compound & symmetry & case & method & remark & ⁶⁷Zn Fermi contact parameter a [MHz] & axial component (A∥ − A_iso)/2 of the ⁶⁷Zn hyperfine tensor [MHz] \\
\hline
Ga1 In1 O4 Zn1 & P2/m, no. 10 & vacant Ga site complexed with W substituting for In, Ga and Zn ordered in rows, charge +1, spin 1/2, on the In site with 6 O at a mean 2.19 Å, about C1 symmetry, nucleus: Zn with 4 O at 1.95 to 2.00 Å, 1.96 Å from the atom with the most spin & r2SCAN on HSE06 geometries & not fully relaxed; the isotropic part lacks core polarization & -20.4 & -2.85 \\
zincite (ZnO) & - & C substituting for O, charge +1, spin 3/2, about C3v symmetry, nucleus: Zn with 4 O at 1.96 to 1.99 Å, 3.81 Å from the atom with the most spin, mean of 6 alike & r2SCAN on HSE06 geometries & this charge is never the stable one; the isotropic part lacks core polarization & -0.94 & 0.06 \\